DFT results

We ran HISS on a silicon vacancy near the interface between SiO2 and Si0.75Ge0.25(001) strained to the Si lattice (d_int = 8.9 Å in Si0.75Ge0.25 (interface #2), 1NN shell: 1 Ge, 3 Si) (remark: one site in one model; one charge is only metastable; not converged with the cell's size; the same calculation in HSE06 missed its lab check) and found that its thermodynamic charge transition level ε(+2/+1) referenced to the Si0.75Ge0.25 valence band maximum is -0.23 eV.